DFT results

[DD-PBE0 on HSE06 geometries] zinc-blende gallium monophosphide in #216, Ga vacancy adjacent to substitutional S on the P site (V_Ga–S_P), charge 0, spin 1, about C3v symmetry, nucleus: P with 4 Ga at 2.36 to 2.37 Å, 3.91 Å from the atom with the most spin, mean of 3 alike: spin-up minus spin-down electron count in the atom's Voronoi cell = 0.032 electrons
[r2SCAN on HSE06 geometries] monoclinic hafnium(IV) oxide in #14, substitutional W on the Hf site adjacent to substitutional Sc on the Hf site (W_Hf–Sc_Hf), charge +2, spin 1/2, about C1 symmetry, nucleus: O with 3 Hf at 2.04 to 2.18 Å, 2.74 Å from the atom with the most spin: spin-up minus spin-down electron count in the atom's Voronoi cell = 0.072 electrons
[r2SCAN on HSE06 geometries] cubic diamond (carbon), substitutional B dopant adjacent to a substitutional Al dopant (B_C–Al_C), charge -1, spin 1/2, about C3v symmetry, nucleus: C with 1 B at 1.54 Å and 3 C at 1.54 Å, 1.54 Å from the atom with the most spin, mean of 3 alike: spin-up minus spin-down electron count in the atom's Voronoi cell = 0.014 electrons
[PBEsol on HSE06 geometries] zinc-blende gallium monoarsenide, Ir interstitial (Ir_i), charge +2, spin 1/2, about Cs symmetry, nucleus: Ga with 4 As at 2.44 to 2.47 Å, 4.1 Å from the atom with the most spin, mean of 2 alike: spin-up minus spin-down electron count in the atom's Voronoi cell = 0.025 electrons
[r2SCAN on HSE06 geometries] diamond cubic elemental silicon in #227, substitutional Zn dopant adjacent to a substitutional S dopant (Zn_Si–S_Si), charge +1, spin 1/2, about Cs symmetry, nucleus: Zn with 3 Si at 2.34 to 2.41 Å and 1 S at 2.59 Å, part of the defect, 2.41 Å from the atom with the most spin (remark: probably depends on the cell's size): spin-up minus spin-down electron count in the atom's Voronoi cell = 0.092 electrons
[HSE06] α-germanium, C–vacancy pair (V_Ge–C_Ge), at the measured lattice, charge -2, spin 1, about Cs symmetry, nucleus: Ge with 4 Ge at 2.46 to 2.52 Å, 4.87 Å from the atom with the most spin, mean of 2 alike: spin-up minus spin-down electron count in the atom's Voronoi cell = 0.073 electrons, Ns↑ − Ns↓ in the atom's PAW sphere = 0.008 electrons, spin-up minus spin-down p occupation in the atom's PAW sphere = 0.034 electrons, Nd↑ − Nd↓ in the atom's PAW sphere = 0.002 electrons
[r2SCAN on HSE06 geometries] 4H-carborundum in #186, substitutional Ag on the Si site (Ag_Si), 4H polytype, charge 0, spin 3/2, on the hexagonal site of Si, about C3v symmetry, nucleus: Si with 4 C at 1.85 to 1.89 Å, 3.13 Å from the atom with the most spin, mean of 3 alike: spin-up minus spin-down electron count in the atom's Voronoi cell = 0.010 electrons
[PBEsol on HSE06 geometries] sapphire (aluminum(III) oxide), O interstitial adjacent to substitutional Y on the Al site (O_i–Y_Al), charge -1, spin 1/2, about C1 symmetry, nucleus: Y with 7 O at 2.09 to 2.30 Å, part of the defect, 3.87 Å from the atom with the most spin (remark: this charge is never the stable one): spin-up minus spin-down electron count in the atom's Voronoi cell = 0.015 electrons